Computed values

NaCrO<sub>5</sub>S [C2/c] was studied in r2SCAN meta-GGA, where its net magnetization equals 0.00 Bohr magnetons per atom. FeCl<sub>3</sub>·2H<sub>2</sub>O [C2/m] was studied in r2SCAN+rVV10, where its net magnetization equals 0.00 Bohr magnetons per atom. Within PET-MAD, harmonic, on a structure that the potential relaxed and DFT didn't, AlKS<sub>2</sub> [I-42d] is found to have a frequency of the softest zone-centre optic mode with a machine-learning interatomic potential (negative when imaginary) of 73 cm-1, a highest Γ-point phonon frequency without LO-TO splitting (machine-learning potential) of 460 cm-1, a lowest phonon frequency at cell-doubling wavevectors from a machine-learning potential (negative if imaginary) of -40 cm-1, a frequency of the most unstable phonon mode with a machine-learned interatomic potential (negative, or 0 if all modes are stable) of -40 cm-1 and a maximum phonon frequency (machine-learning potential) of 529 cm-1. Within DFT (PBE), CrH2 [Fm-3m] (no spin) is found to have a bulk modulus K of 196 GPa.